First-principles data

MgScRhPt (F-43m, No. 216), (110) face, 8.9 Å film | r2SCAN | work function Φ: 4.16 eV
Ti2C (Pnma), (100) surface, 9.9 Å film | r²SCAN+D3(BJ)-ATM | calculated band-gap energy: 0.00 eV
VIr5 (Cmmm, No. 65) | rMS-RPBEl | calculated band-gap energy: 0.00 eV
K2CN2 (C2/m, No. 12), Sr(K) defect, 1 in 14 | r2SCAN | energy of substitution: 0.92 eV
CsAuNH3 (C2/c), Rb substituting for Cs, 1 in 8 | HSE06 | calculated largest E_g near the Fermi energy: 0.993 eV | calculated E_gap (HOMO-LUMO): 0.993 eV
AcOH (F-43m, No. 216), (110) face, 8.3 Å film | HSE06 | ionization potential: 4.84 eV
Sc3In2Al3N8 (R3m, No. 160), Cd(In) defect (site 2 of 2), 16.7% Cd | rMS-RPBEl | calculated largest E_g near the Fermi energy: 1.143 eV | calculated E_gap (HOMO-LUMO): 0.000 eV
RbNaTeBr6 (P312, No. 149), (11-20) face, 11.0 Å film | r2SCAN | electron affinity χ: 5.19 eV
RbAlSbH (R3m, No. 160), (11-20) face, 17.5 Å film | LDA | electron affinity χ: 2.61 eV
Rh2InP (Pmmn, No. 59), (100) face, 7.1 Å film | LDA (remark: doubtful: it includes the strain energy of another functional's geometry) | specific surface energy: 1.72 J/m^2
BaCaLa2Rh (P2/m, No. 10), Sc(Ca) defect, 1 in 6 | r2SCAN | energy of substitution: 0.26 eV
gamma-GaSe (R3m), V substituting for Ga (site 2 of 2), 7.14% V | r²SCAN+rVV10 | net magnetic moment of the simulation cell (spin only): 2 μB | largest on-site spin moment: 1.927 μB